DFT results

PBEsol, Reuss's bound at 300 K gives Gd3B2N3 (#65) a bulk modulus in the Reuss approximation at 300 K calculated with the PBEsol functional of 161.3 GPa.
DFT (r2SCAN) gives LiPd2H2 (#139) (treated as non-magnetic) a V/N of 9.9 Å³ per atom.
a learned potential, harmonic, on a structure that the potential relaxed and DFT didn't gives OsIrSnAs3 (#6) (element: Sn) a lowest zone-center optical phonon frequency (MLIP, imaginary shown as negative) of 92 cm^-1, an ω_max(Γ) (MLIP, no LO-TO splitting) of 297 cm^-1, a lowest cell-doubling zone-boundary phonon frequency (MLIP, imaginary modes shown as negative) of 60 cm^-1, an imaginary soft-mode frequency from an ML potential (most negative value, 0 if none) of 0 cm^-1, an upper limit of the phonon spectrum predicted by an ML potential of 297 cm^-1 and an average phonon frequency from a machine-learning interatomic potential of 180 cm^-1.
DFT (r2SCAN) predicts that GaP (gap: HSE06, wavelength: 589, thickness: 500) has a theoretical Kane energy at the minimum direct band gap of 16.88 eV.
DFT (r2SCAN) predicts that Na2BaWO5 (#44) has a formation energy from the elements of -2.47 eV/atom.
DFT (r2SCAN) predicts that CaAl2Sb2O7 (#155) has a V/N of 15.2 Å³ per atom.
DFT-PBEsol predicts that Li17Nb3Rh2Te8 (P4/nmm) has a V/N of 20.8 Å³ per atom.
DFT (r2SCAN) gives SrNb2O4 (Pbcm) a V/N of 13.4 Å³ per atom.